{"formula": "MgPbHg₆Se₈", "sg": "Pm, No. 6", "xc": "LDA", "remark": "doubtful: it includes the strain energy of another functional's geometry", "E_f [eV per atom]": -0.3}
{"formula": "Pb₃Cu₂Zn₂P₄", "sg": "P3̄m1, No. 164", "xc": "PBEsol", "E_f [eV per atom]": -0.1}
{"formula": "anti-ThCr2Si2-type La₂BiO₂", "xc": "MACE-MPA-0 (machine-learned potential)", "E_f [eV per atom]": -2.8}
{"formula": "Ca₂Ag₂ZnNi₇", "sg": "Pm, No. 6", "xc": "MS-PBEl", "remark": "doubtful: it includes the strain energy of another functional's geometry", "E_f [eV per atom]": 0.0}
{"formula": "NaCd₂InS₄", "sg": "Cm, No. 8", "xc": "MACE-MPA-0 (machine-learned potential)", "E_f [eV per atom]": -0.7}
{"formula": "Cs₂PbF₂I₄", "sg": "I4/mmm, No. 139", "xc": "HSE06", "E_f [eV per atom]": -1.4}
{"formula": "ScZnIn₂", "sg": "P4/mmm, No. 123", "xc": "r²SCAN", "E_f [eV per atom]": -0.4}
{"formula": "TaVNi₈", "sg": "Pmmm, No. 47", "xc": "SevenNet-l3i5 (machine-learned potential)", "E_f [eV per atom]": -0.1}
{"formula": "UO2Cl2", "sg": "R-3m", "experiment": "UO2Cl2 (Pnma): formation enthalpy -1243.9 kJ/mol (298.15 K)", "xc": "SevenNet-l3i5+D3(BJ) (machine-learned potential)", "E_f [eV per atom]": -2.3}
{"formula": "CdGaAlSe₃Te", "sg": "P1, No. 1", "xc": "PET-MAD-S 1.6 (machine-learned potential)", "E_f [eV per atom]": -0.8}
{"formula": "Zr₃CoBi", "sg": "P2₁/m, No. 11", "xc": "LDA", "remark": "doubtful: it includes the strain energy of another functional's geometry", "E_f [eV per atom]": -0.4}
{"formula": "MoW2Ge", "sg": "Ama2", "xc": "PBEsol", "E_f [eV per atom]": 0.0}
{"formula": "HfCr₂N", "sg": "Cm, No. 8", "xc": "r²SCAN", "remark": "doubtful", "E_f [eV per atom]": -0.5}
{"formula": "Ti₂Zn₃Rh₃", "sg": "R3̄m, No. 166", "xc": "PET-OMat-S (machine-learned potential)", "E_f [eV per atom]": -0.5}
{"formula": "Rb2Ge3Te5", "sg": "C2/m", "xc": "r²SCAN", "E_f [eV per atom]": -0.5}
{"formula": "SrPdF₅", "sg": "Immm, No. 71", "xc": "r²SCAN", "E_f [eV per atom]": -2.7}
{"formula": "TaReTe4", "sg": "Pmma", "xc": "optB88-vdW", "remark": "doubtful: it includes the strain energy of another functional's geometry", "E_f [eV per atom]": -0.1}
{"formula": "Co9AuSn2", "sg": "P-3m1", "xc": "HSE06", "remark": "doubtful", "E_f [eV per atom]": -0.1}
{"formula": "HgCu₂SbS₄", "sg": "I4̄2m, No. 121", "xc": "HSE06", "remark": "doubtful: it includes the strain energy of another functional's geometry", "E_f [eV per atom]": -0.2}
{"formula": "Zn₄Sn₃SiAs₈", "sg": "C2, No. 5", "xc": "HSE06", "remark": "doubtful: it includes the strain energy of another functional's geometry", "E_f [eV per atom]": -0.2}
{"formula": "tetragonal BaMoO₄", "experiment": "formation enthalpy -370 kcal/mol (298 K)", "xc": "LDA", "remark": "doubtful: it includes the strain energy of another functional's geometry", "E_f [eV per atom]": -2.9}
{"formula": "NbRu₅Al₄", "sg": "P4/mmm, No. 123", "xc": "TM", "E_f [eV per atom]": -0.6}
{"formula": "Mn₂ReAl₅", "sg": "Amm2, No. 38", "xc": "HSE06", "remark": "doubtful: it includes the strain energy of another functional's geometry", "E_f [eV per atom]": -0.1}
{"formula": "Nb₄HgC₂As", "sg": "P6̄m2, No. 187", "xc": "BEEF-vdW", "E_f [eV per atom]": -0.5}
{"formula": "Cs₂LiLuI₆", "sg": "Fm3̄m, No. 225", "xc": "LDA", "remark": "doubtful: it includes the strain energy of another functional's geometry", "E_f [eV per atom]": -1.7}
{"formula": "InGa3P2Sb2", "sg": "Cmm2", "xc": "PBEsol", "E_f [eV per atom]": -0.2}
{"formula": "In₂Al₄As₃P₃", "sg": "P3m1, No. 156", "xc": "HSE06", "E_f [eV per atom]": -0.5}
{"formula": "CoNiCu₃", "sg": "Fmm2, No. 42", "case": "chemically ordered, Fmm2", "xc": "PBEsol", "E_f [eV per atom]": 0.0}
{"formula": "Ir3AgCu4", "sg": "Cm", "xc": "SOGGA", "remark": "doubtful: it includes the strain energy of another functional's geometry", "E_f [eV per atom]": 0.2}
{"formula": "Hf₃Pt₂NiGe₃", "sg": "P3m1, No. 156", "xc": "MS2", "remark": "doubtful: it includes the strain energy of another functional's geometry", "E_f [eV per atom]": -0.9}
{"formula": "HgCd₂SSe₂", "sg": "Cm, No. 8", "xc": "HSE06", "E_f [eV per atom]": -0.6}
{"formula": "CaCuZn2Se4", "sg": "I-42m", "xc": "PBEsol", "E_f [eV per atom]": -0.7}